Calculated properties

4H-carborundum, boron dopant on a silicon site neighboring a fluorine dopant on a carbon site, 4H polytype, charge +1, spin 1/2, on the hexagonal site of Si and the quasi-cubic site of C, about C1 symmetry, nucleus: Si with 4 C at 1.89 to 1.92 Å, 3.11 Å from the atom with the most spin; r²SCAN on HSE06 geometries (remark: this charge is never the stable one); site spin magnetisation (Voronoi-cell integration) 0.017 electrons
hexagonal lanthanum(III) oxide, hafnium dopant on a lanthanum site neighboring an oxygen-site vacancy, charge 0, spin 1/2, on the O site with 4 La at a mean 2.39 Å, about Cs symmetry, nucleus: La with 7 O at 2.36 to 2.69 Å, 3.9 Å from the atom with the most spin, mean of 2 alike; r²SCAN on HSE06 geometries (remark: this charge is never the stable one); site spin magnetisation (Voronoi-cell integration) 0.006 electrons
rutile stannic oxide (P4_2/mnm, no. 136), indium dopant on a tin site neighboring a niobium dopant on a tin site, charge +1, spin 1/2, about Cs symmetry, nucleus: Sn with 6 O at 2.01 to 2.18 Å, 2.18 Å from the atom with the most spin; HSE06; site spin magnetisation (Voronoi-cell integration) -0.006 electrons; s-orbital spin population in the atom's PAW sphere -0.003 electrons; net p-electron spin within the atom's projector augmented-wave sphere -0.006 electrons; integrated d spin density inside the atomic PAW sphere -0.003 electrons; f component of the site's PAW-sphere spin magnetisation 0.001 electrons
wurtzite aluminium nitride (P6_3mc, no. 186), interstitial nitrogen neighboring interstitial nitrogen, charge -1, spin 1/2, about C1 symmetry, nucleus: Al with 5 N at 1.90 to 2.00 Å, 1.91 Å from the atom with the most spin; r²SCAN on HSE06 geometries; site spin magnetisation (Voronoi-cell integration) 0.007 electrons
monoclinic hafnium dioxide, carbon dopant on an oxygen site neighboring a zirconium dopant on a hafnium site, charge +1, spin 1/2, on the O site with 3 Hf at a mean 2.08 Å, about C1 symmetry, nucleus: Hf with 7 O at 2.04 to 2.24 Å, 3.14 Å from the atom with the most spin; PBEsol on HSE06 geometries; site spin magnetisation (Voronoi-cell integration) 0.012 electrons
diamond cubic Si (Fd-3m), Au on Si's site next to interstitial vanadium (V, which isn't a vacancy), charge +2, spin 1, about C2v symmetry, nucleus: Au with 4 Si at 2.42 to 2.48 Å and 1 V at 2.75 Å, part of the defect, 2.75 Å from the atom with the most spin; r²SCAN on HSE06 geometries; site spin magnetisation (Voronoi-cell integration) -0.093 electrons
alpha-quartz GeO2 (P3121), P on Ge's site next to Y on Ge's site, charge +1, spin 1/2, about C1 symmetry, nucleus: P with 4 O at 1.49 to 1.56 Å, part of the defect, 3.65 Å from the atom with the most spin; DD-PBE0 on HSE06 geometries (remark: a lower, rearranged state exists); site spin magnetisation (Voronoi-cell integration) 0.000 electrons
ordered Hf0.5Zr0.5O2 (Pc, no. 7), aluminum dopant on a zirconium site neighboring a lanthanum dopant on a zirconium site, polar orthorhombic phase, Hf and Zr in alternate (001) planes, charge -1, spin 1/2, about C1 symmetry, nucleus: Hf with 7 O at 2.05 to 2.30 Å, 2.14 Å from the atom with the most spin; DD-PBE0 on HSE06 geometries (remark: this charge is never the stable one); site spin magnetisation (Voronoi-cell integration) 0.005 electrons
beta-Si3N4 (P63/m), Nb on Si's site, charge 0, spin 1/2, about Cs symmetry, nucleus: Nb with 5 N at 1.94 to 2.76 Å, part of the defect and with the most spin; r²SCAN on HSE06 geometries; site spin magnetisation (Voronoi-cell integration) 0.695 electrons
cubic indium(III) phosphide (F-43m, no. 216), gold dopant on an indium site, charge +1, spin 3/2, about Td symmetry, nucleus: P with 1 Au at 2.45 Å and 3 In at 2.58 Å, 2.45 Å from the atom with the most spin, mean of 4 alike; PBEsol on HSE06 geometries (remark: the ground state is unsure; a mean over unlike nuclei or directions; not a gapped ground state in this method); site spin magnetisation (Voronoi-cell integration) 0.267 electrons
zincblende gallium(III) arsenide, iridium dopant on a gallium site, charge 0, spin 1, about Cs symmetry, nucleus: Ga with 4 As at 2.45 to 2.47 Å, 4.04 Å from the atom with the most spin, mean of 3 alike; r²SCAN on HSE06 geometries (remark: the ground state is unsure); site spin magnetisation (Voronoi-cell integration) 0.032 electrons
zincblende gallium(III) phosphide, tellurium dopant on a phosphorus site neighboring a gallium-site vacancy, charge -1, spin 1/2, about Cs symmetry, nucleus: P with 3 Ga at 2.31 to 2.33 Å, 3.73 Å from the atom with the most spin, mean of 2 alike; PBEsol on HSE06 geometries; site spin magnetisation (Voronoi-cell integration) 0.051 electrons
monoclinic zirconium oxide (P2_1/c, no. 14), silicon dopant on a zirconium site neighboring a titanium dopant on a zirconium site, charge +1, spin 1/2, about C1 symmetry, nucleus: Ti with 6 O at 1.81 to 2.29 Å, part of the defect, 4.85 Å from the atom with the most spin; r²SCAN on HSE06 geometries (remark: a lower, rearranged state exists); site spin magnetisation (Voronoi-cell integration) 0.000 electrons
HfSiO4 (I41/amd), Co on Hf's site, charge 0, spin 5/2, about Cs symmetry, nucleus: Co with 6 O at 1.98 to 2.12 Å, part of the defect and with the most spin; HSE06; site spin magnetisation (Voronoi-cell integration) 3.252 electrons; net p-electron spin within the atom's projector augmented-wave sphere 0.003 electrons; integrated d spin density inside the atomic PAW sphere 3.217 electrons
disilicon dinitride oxide (Cmc2_1, no. 36), nitrogen on the oxygen site neighboring nitrogen on the oxygen site, charge -1, spin 1/2, about Cs symmetry, nucleus: Si with 4 N at 1.70 to 1.73 Å, 1.7 Å from the atom with the most spin, mean of 2 alike; PBEsol on HSE06 geometries (remark: this charge is never the stable one); site spin magnetisation (Voronoi-cell integration) 0.003 electrons
diamond-cubic germanium (Fd-3m, no. 227), carbon–vacancy pair, at the measured lattice, charge -2, spin 1, about Cs symmetry, nucleus: Ge with 3 Ge at 2.49 to 2.52 Å, 4.19 Å from the atom with the most spin, mean of 2 alike; PBEsol on HSE06 geometries; site spin magnetisation (Voronoi-cell integration) 0.134 electrons
boron nitride (F-43m, no. 216), magnesium dopant on a boron site neighboring a nitrogen-site vacancy, charge +1, spin 1/2, about C3v symmetry, nucleus: B with 4 N at 1.55 to 1.57 Å, 2.58 Å from the atom with the most spin, mean of 3 alike; r²SCAN on HSE06 geometries; site spin magnetisation (Voronoi-cell integration) 0.003 electrons
indium gallium zinc oxide (P2/m, no. 10), tungsten dopant on a gallium site, Ga and Zn ordered in rows, charge +1, spin 1, about Cs symmetry, nucleus: W with 5 O at 1.88 to 2.14 Å, part of the defect and with the most spin; r²SCAN on HSE06 geometries; site spin magnetisation (Voronoi-cell integration) 1.409 electrons
cubic Y2O3 (Ia-3), Hf on Y's site next to interstitial H, charge -1, spin 1/2, on the Y site with 6 O at a mean 2.28 Å, about C1 symmetry, nucleus: Y with 6 O at 2.23 to 2.45 Å, with the most spin; PBEsol on HSE06 geometries; site spin magnetisation (Voronoi-cell integration) 0.151 electrons
zincblende Si0.5Ge0.5, nickel dopant on a silicon site, an ordered alloy, charge +1, spin 1/2, about C3v symmetry, nucleus: Si with 4 Ge at 2.40 to 2.41 Å, 3.91 Å from the atom with the most spin, mean of 3 alike; PBEsol on HSE06 geometries (remark: sensitive to the k-mesh); site spin magnetisation (Voronoi-cell integration) 0.022 electrons
beta-Ga2O3 (C2/m), W on Ga's site, charge +1, spin 1, on the Ga site with 6 O at a mean 2.00 Å, about C1 symmetry, nucleus: W with 6 O at 1.95 to 2.11 Å, part of the defect and with the most spin; PBEsol on HSE06 geometries; site spin magnetisation (Voronoi-cell integration) 1.403 electrons